1. F/NH-terminated amorphous Si₃N₄ (4.3 F nm⁻², 4.3 NH nm⁻²), reaction F* + RuO4 → RuO4F* (bound by one of its O in the place of that F), at a gas pressure of 10 Pa, in a 1.16 nm² simulation cell: transition-state theory on HSE06-D3(BJ)//r2SCAN+rVV10 (remark: r2SCAN+rVV10 missed its lab check on sticking probabilities; a higher saddle may lie on the way; its edge-sharing tetrahedra may be unusually reactive; one patch of a glass that a learned potential made; the product can fall back, so it assumes a further step that takes 1 s; the slab has a lower form; with estimated vibrations) base-10 logarithm of the per-site net rate in s⁻¹ at 150 °C, assuming no competing reactions -27.0, base-10 logarithm of the per-site net rate in s⁻¹ at 250 °C, assuming no competing reactions -24.4, base-10 logarithm of the per-site net rate in s⁻¹ at 350 °C, assuming no competing reactions -22.6, base-10 logarithm of the per-site net rate in s⁻¹ at 450 °C, assuming no competing reactions -21.3
2. bare Ru(0001), reaction MoCl5 → MoCl4* + Cl* at a full inhibitor layer of bis(dimethylamino)dimethylsilane (bound by SiMe2(NMe2)2 → SiC6H17N2* + ½ H2; 1.9 per nm²), less one molecule per cell,, 1.57 nm² cell, gas at 10 Pa: transition-state theory on optB88-vdW//r2SCAN+rVV10 (remark: not checked against measurements; the product can fall back, so it assumes a further step that takes 1 s; with estimated vibrations) base-10 logarithm of the per-site net rate in s⁻¹ at 250 °C, assuming no competing reactions 2.7, base-10 logarithm of the per-site net rate in s⁻¹ at 400 °C, assuming no competing reactions 2.2, base-10 logarithm of the per-site net rate in s⁻¹ at 550 °C, assuming no competing reactions 2.0
3. methylated a-SiO₂ (SiOCH model) with 2.8 Si-CH₃ and 1.4 OH per nm², reaction [C2H3O2]* + Hf(NMe2)4 → NMe2* + [C2H3O2]Hf(NMe2)3 (Hf(NMe2)4 = tetrakis(dimethylamido)hafnium) at a full inhibitor layer of acetic acid (bound by AcOH + OH* → C2H3O2* + H2O; 0.7 per nm²), at a gas pressure of 10 Pa, in a 1.45 nm² simulation cell: transition-state theory on optB88-vdW//r2SCAN+rVV10 (remark: not checked against measurements; a higher saddle may lie on the way; an unconfirmed saddle; one patch of a glass that a learned potential made; the by-product is still bonded; the slab may have a lower form; with estimated vibrations) base-10 logarithm of the per-site net rate in s⁻¹ at 150 °C, assuming no competing reactions -8.0, base-10 logarithm of the per-site net rate in s⁻¹ at 250 °C, assuming no competing reactions -7.5, base-10 logarithm of the per-site net rate in s⁻¹ at 350 °C, assuming no competing reactions -7.1
4. amorphous Al₂O₃ with 7.2 OH/nm², reaction [C3H4F3S]* + MoO2Cl2 → Cl* + [C3H4F3S]MoO2Cl at a full inhibitor layer of CF3C2H4SH (bound by CF3C2H4SH + OH* → C3H4SF3* + H2O; 2.7 per nm²), less one molecule per cell,, at a gas pressure of 10 Pa, in a 1.11 nm² simulation cell: transition-state theory on optB88-vdW//r2SCAN+rVV10 (remark: not checked against measurements; an unconfirmed saddle; one patch of a glass that a learned potential made; other bonds change too; the slab has a lower form; with estimated vibrations) base-10 logarithm of the per-site net rate in s⁻¹ at 250 °C, assuming no competing reactions 4.2, base-10 logarithm of the per-site net rate in s⁻¹ at 400 °C, assuming no competing reactions 4.1, base-10 logarithm of the per-site net rate in s⁻¹ at 550 °C, assuming no competing reactions 4.1